First-principles data

- gaseous Mo(NH2)3Cl2: ωB97X-D3(BJ) total dipole moment 1.86 D
- Ru (Fm-3m), in shear on (111) along [1-10], other stresses relaxed: r²SCAN (remark: past the first instability in r2SCAN) deformation energy (10.5% strain in shear) 72.2 meV atom⁻¹, deformation energy (14% strain in shear) 128.5 meV atom⁻¹, deformation energy (17.5% strain in shear) 197.3 meV atom⁻¹, deformation energy (21% strain in shear) 274.6 meV atom⁻¹, deformation energy (24.5% strain in shear) 353.6 meV atom⁻¹
- the aqueous cleavage of the Zr-N bond of ZrF3-NH2 (a cluster model of the oxidised surface of a nitride of Zr) by water, 3 further explicit waters, in pure water, hydrolysis: ωB97M-V/C-PCM//B3LYP-D4 (remark: this method missed its lab check; the metal has fewer neighbors than in many solids, so may react far more easily than its film; the metal may hold too few waters; ωB97M-V's barriers on metals are below measured ones) maximum Gibbs energy rise from the reactants or any minimum to a later transition state at 25 °C 49.4 kJ/mol, log₁₀(k_TST/s⁻¹) per bond (pure H₂O, 25 °C) 4.1
- α-cristobalite SiO2(101) with 4.9 single silanols per nm², reaction O-Mg(C5H5)* + N2H4 → O-Mg(NHNH2)* + CpH (co-reactant's ligand exchange; following O-H* + MgCp2 → O-Mg(C5H5)* + CpH; the grafted Mg is bonded to one O and one OH of the surface), 1.63 nm² cell: transition-state theory on HSE06-D3(BJ)//r2SCAN+rVV10 (remark: r2SCAN+rVV10 missed its lab check on barriers; a lower path may exist; the products lie above the transition state) log10 of the number of barrier crossings per second per free site from the gas at 1 Torr and 200 °C 0.8, log10 of the number of barrier crossings per second per free site from the gas at 1 Torr and 300 °C 0.9, log10 of the number of barrier crossings per second per free site from the gas at 1 Torr and 400 °C 1.0, log_10 k(100 °C) for barrier crossing by the adsorbed reactant (k in s⁻¹) -1.3, log_10 k(200 °C) for barrier crossing by the adsorbed reactant (k in s⁻¹) 1.5, log_10 k(300 °C) for barrier crossing by the adsorbed reactant (k in s⁻¹) 3.4
- MoSi2 (I4/mmm), Be migration by the vacancy mechanism, on Si's site, paired with a vacancy of Si: RPBE on r2SCAN geometries (remark: the same calculation in r2SCAN missed its lab check; may not be converged with the cell's size) Q at fixed vacancy concentration 0.96 eV
- Nb_5 on hydroxylated α-Al2O3(0001) (15.3 bridging OH nm⁻²), most stable cluster geometry obtained, surface reaction not included: GGA-PBEsol (remark: the same calculation in r2SCAN+rVV10 missed its lab check; rests on an intact structure that is metastable against reacting with the surface) energy gain per atom on clustering of isolated adatoms (positive if clustering is favourable) 3.50 eV, energy per atom relative to the bulk metal 2.76 eV, energy required to break up into separate 3- and 2-atom clusters on the surface 5.18 eV
- C1 Mo1 (P-6m2, No. 187), vacancy-mediated Os diffusion, substitutional on the C site, paired with V_C: r²SCAN Bader charge on Os at the saddle point -0.77 e, μ(Os) at the transition state 0 μ_B, transition-state relaxation volume 16.7 Å³, d_min(Os-Mo) at the TS 2.28 Å, d_min(Os-C) at the TS 2.51 Å
- MgAl2O4 spinel (Fd-3m), Sr on Mg's site, with the pure elements as reservoirs: rev-vdW-DF2 with HSE06 band edges (remark: not checked against measurements) defect formation energy E^f for a mid-gap Fermi level 2.30 eV, favoured charge state with the Fermi energy at the middle of the band gap 0.00 e
- HfO2 (polar orthorhombic Pca2₁) doped with Ho on 12.5% of the cation sublattice and charge-balanced by vacancies on 3.12% of O sites, mechanically free, single SQS configuration Hf28Ho4O62, uniform polarization flip, spacer layers turn polar and polar layers turn into spacers: r²SCAN (remark: the same calculation in r2SCAN+rVV10 missed its lab check; real films switch at far lower fields) intrinsic coercive field from the maximum slope of the switching path, forward 9.9 MV/cm, ideal coercive field from the steepest point of the switching energy profile, backward 3.8 MV/cm
- amorphous Ga-Zn-O with Ga:Zn = 1:5, O atom (neighbours Zn at 1.90 Å (which has 3 O), Zn at 1.92 Å (3 O), Zn at 1.97 Å (4 O), Zn at 2.08 Å (4 O); 2.61 Å from the defect) at an O vacancy (charge +2; the missing O was bonded to 1 Ga and 3 Zn; nearest metals Zn at 2.3 Å, Zn at 2.4 Å, Ga at 2.7 Å, Zn at 2.7 Å and Zn at 3.2 Å), smeared by 1 eV, energy axis anchored to the peak position measured for ZnO: r2SCAN with half a core hole (remark: such values missed their lab check; a learned potential made the glass) O K-edge absorption onset at a cross section of 0.25 Mb 532.50 eV, O K-edge absorption centroid position in the 528–548 eV window 538.68 eV, energy of the absorption maximum in the single-peaked O K-edge spectrum 535.0 eV
- clean (111) surface of copper, one impact of a neutral 25 eV Kr atom, normally incident on a substrate at 0 K, aimed 0.1 Å off the outermost copper atom, along a line 0.10 Å from top-layer copper and 1.36 Å from copper 2.1 Å beneath the top, depths from the outermost substrate atom, negative on the vacuum side: r2SCAN molecular dynamics (remark: one trajectory, not a mean) Ek(slab) after 78 fs 13.72 eV, Ek(slab) after 121.3 fs 8.91 eV, Ek(slab) after 206.9 fs 5.83 eV, Ek(slab) after 331.8 fs 7.51 eV, Ek(slab) after 459 fs 4.04 eV, Ek(slab) after 542.7 fs 3.69 eV
- vacuum-separated ZrO2 (100) slab containing 6 cation planes and constructed from the non-centrosymmetric orthorhombic structure (space group Pca2_1), 2 In_Zr (2nd cation layer) + 1 V_O per 1×2 cell, cell area 51 Å², clean slab, polar axis ∥ [001]: one-shot HSE06 on r2SCAN+rVV10 orbitals and geometries (remark: not checked against measurements; the k-mesh can miss a band edge) IE (dopant-side face) 8.52 eV, VBM depth below the far-side vacuum level 8.34 eV, depth of the conduction band minimum below the vacuum level of the face near the dopants 3.60 eV, electron affinity (E_vac − EC), far face 3.42 eV, calculated band gap (counting any surface states) 4.92 eV
- pristine β-Si3N4(0001), surface Si atom (bonded to 3 N, and to C and Mg of the adsorbate; 0.2 Å below the adsorbate-free surface's top heavy atom) beside reacted MgCp2 (split into C5H5Mg (on N and Si) and C5H5 (on Si)), coverage 0.67 × 10¹⁴ cm⁻²: r2SCAN ΔSCF on r2SCAN+rVV10 geometries (remark: its lab check passed, but had no case like this; the surface is metastable, as it has a lower form; other products may be lower) binding energy Eb of the silicon 2p3/2 level with respect to the vacuum level of the surface without adsorbates (calibrated to one measured line) 107.33 eV, Si 2p3/2 binding energy shift relative to the substrate peak 0.52 eV, initial-state Si 2p3/2 chemical shift referenced to the substrate signal 0.79 eV, final-state contribution to the Si 2p3/2 core-level shift relative to the substrate peak -0.27 eV
- amorphous In-Ga-Zn oxide (In:Ga:Zn = 3:1:2), In atom (with a share of the trapped electrons; neighbours O at 2.11, 2.20, 2.21 and 2.27 Å; nearest metal In at 3.02 Å; 3.26 Å from the defect) at interstitial H (charge -1; as a hydroxyl; nearest metals Zn at 2.4 Å, Zn at 2.5 Å, Ga at 2.9 Å, Ga at 3.2 Å and In at 3.3 Å): HSE06 ΔSCF on r2SCAN geometries (remark: not checked against measurements; a learned potential made the glass; it may ionize in a larger cell; metals trap two of the electrons, and in HSE06 such forms are almost never as stable as charge +1; includes a lasting rearrangement of the glass; without the cell's charged background, about 0.2 eV higher per unit of positive charge) indium 3d core-level binding energy minus its mean value in the film without defects -0.50 eV
- hydroxylated (-111) surface of monoclinic HfO2 (2.3 terminal OH/nm², 2.3 bridging OH/nm², 2.3 H2O/nm²), surface O atom (bonded to 3 Hf, and to O of the adsorbate; 1.7 Å below the adsorbate-free surface's top heavy atom) beside adsorbed atomic O, coverage 0.76 × 10¹⁴ cm⁻²: r2SCAN on r2SCAN+rVV10 geometries (remark: less sure, as electrons probably drifted into a level that the hole pulls down) net Bader charge of the core-ionized oxygen atom, core-hole charge included -0.46 e
- 4H-SiC (P63mc, No. 186), Pd_Si center, 4H polytype, charge -2, spin 1, on the hexagonal site of Si, about C3v symmetry, nucleus: Si with 4 C at 1.83 to 1.90 Å, 3.07 Å from the atom with the most spin, mean of 6 alike: HSE (remark: the ground state is unsure) Voronoi atomic spin population ρ 0.024 electrons, site-projected net spin of p character (PAW sphere) -0.002 electrons, atomic d spin population ρd (PAW sphere) 0.010 electrons
- wurtzite GaN (P63mc, No. 186), nearest-neighbor N_i–B_Ga pair, charge +3, atom: Ga with 4 N at 1.90 to 2.45 Å, 3.3 Å from the defect: r2SCAN ΔSCF (remark: such values missed their lab check, which had only other elements) Ga 2p binding energy shift with respect to the pristine bulk 1.60 eV, initial-state term of ΔEB(Ga 2p) (defective minus perfect crystal) 1.67 eV, screening contribution to the Ga 2p binding-energy shift with respect to the pristine crystal -0.07 eV
- CHCN(ads) → CH(ads) + CN(ads) on NiAl(100) with Al termination: rev-vdW-DF2 C···C distance in the TS, breaking bond 2.23 Å, TS imaginary mode frequency with a frozen slab (absolute value) 347 cm⁻¹, net atomic Bader charges summed over the adsorbate in the transition state -2.64 e, ZPE correction to the forward barrier -0.09 eV
- outward hopping of B atoms at the RuAl(110) surface with Al/Ru termination, 1.3 B/nm², most stable site at 2.15–4.3 Å depth → most stable site at depth ≤ 2.15 Å: rev-vdW-DF2 (remark: not checked against measurements) energy barrier for the entire pathway, neglecting zero-point vibrational energy 0.96 eV, change in the energy barrier on including zero-point energy -0.04 eV, pre-exponential factor at 300 °C 1e+13 s⁻¹
- reaction Al(iPr-amd)(CH3)2* → Al(iPr-amd)(CH3)* + CH3* on Al/Cu-terminated θ-CuAl2(101), iPr-amd: N,N'-diisopropylacetamidinate: RPBE//rev-vdW-DF2 (remark: an earlier saddle may be higher; no saddle was found on the path; the reactant is unbound in this method, so this means little) barrier along the proposed path, relative to the adsorbed reactant 0.14 eV
- wurtzite AlN, Fe_i center, charge state +1, 3 unpaired electrons: r2SCAN + T-matrix (remark: not checked against measurements; the defect's scattering is probably a little low; a charged defect's resonance can depend on the cell's size; leaves out scattering by the defect's spin or reorientation) lowest resonance frequency in phonon scattering from the phase shifts, including broad resonances 5.0 THz
- interstitial O near the interface of amorphous HfO2 on monolayer MoS2, 3.7 Å into the amorphous HfO2 from interface 2, bonded to 1 Hf + 1 O at charge +1, bonded to 3 Hf at charge -2: r2SCAN+rVV10 (remark: one site in one model; shallow levels aren't counted; the defect moves or rebonds away from this site; its depth differs with its charge) ground-state charge for an electron chemical potential at the VBM of monolayer MoS2 0.00 e, lowest-energy charge state when the Fermi level is at the conduction band edge of the MoS2 monolayer -2 e
- Sn at the Σ13(431)[-111] symmetric tilt GB in bcc Mo, on Mo sites, solute coverage 3.95 atoms/nm²: PBEsol + Landauer transport (remark: the same calculation in r2SCAN missed its lab check on pure metals' clean boundaries; may not be converged) solute-induced increase in specific grain boundary resistance 0.243 fΩ m², RA 1.01 fΩ m², average probability of electron reflection 55.4 %, Landauer conductance divided by cross-sectional area 0.5464 ×10¹⁵ S/m²
- Al1 Rh1 (Pm-3m, No. 221), V_Rh–I complex: RPBE on rescaled r2SCAN geometries (remark: not checked against measurements; the small cell strains the interstitial, raising its energy) base-10 logarithm of the number of vacancies per host atom needed to bind half of the iodine atoms at 100 °C -77.6, base-10 logarithm of the number of vacancies per host atom needed to bind half of the iodine atoms at 400 °C -42.9, base-10 logarithm of the number of vacancies per host atom needed to bind half of the iodine atoms at 800 °C -26.9